Computed values

Calculations on orthorhombic ZrTiVN4 (space group Cmc21, orthorhombic) with DFT (PBEsol) (remark: doubtful: the cell and its end members may not have kept one structure) yield an energy of mixing from ZrTi2N4 and ZrV2N4 in the Cmcm structure of -11.01 meV/atom.